With DFT-LDA, we obtain for NbRuIrMo (Pmmm, No. 47) (remark: doubtful: it includes the strain energy of another functional's geometry) a formation energy of -0.21 eV per atom.

With HSE, we obtain for CaAlGa3O7 (P1) (+2% uniaxial strain along [010]) a theoretical smallest direct gap of 4.750 eV, an energy relative to the unstrained cell of 1.378 meV/atom and a uniaxial stress, positive in tension of 1.607 GPa.

With GGA-PBEsol, we obtain for Ruddlesden-Popper Ba2ZrO4 (I4/mmm) (+2% uniaxial strain along [100]) an energy relative to the unstrained cell of 3.737 meV/atom and a uniaxial stress, positive in tension of 3.700 GPa.

Calculations on YSc2Al2N5 (I4/mmm) with HSE yield a theoretical band gap of 1.11 eV.

With GGA-PBEsol, we obtain for Sn3GeO8 (P-4m2, No. 115) a static dielectric constant of 15.8.

With GGA-PBEsol, we obtain for Y8Si5C (I-4, No. 82) a density of states within about 0.4 eV of the Fermi level of 0.425 states/eV per atom.

With r²SCAN, we obtain for Be3Zn3S5Se (P3m1, No. 156) (biaxial ε∥ = -2%, (0001) plane) (remark: without LO-TO splitting) a highest zone-center phonon frequency of 635 cm⁻¹.

Calculations on MgPb4TeS3Se (Cm, No. 8) with PET-OMAD-S (machine-learned potential) yield a bulk modulus of 46 GPa.

With HSE, we obtain for FeP2 (I4/mcm) a volume of 11.3 Å³ per atom.

With HSE, we obtain for LiNi2P2 (I4/mmm, No. 139) a density of states within about 0.2 eV of the Fermi level of 0.370 states/eV per atom.

With r²SCAN, we obtain for TiZr2N (Immm, No. 71) (same cell size and shape as HfZr2N) a lowest optical phonon at the zone centre (negative if imaginary) of 156.8 cm⁻¹.

Calculations on tetragonal SrC2 (I4/mmm) (-4.5% biaxial strain in the (001) plane, other dimensions held) with LAK yield an energy relative to the unstrained cell of 36.82 meV/atom and a mean in-plane stress, positive in tension of -7.388 GPa.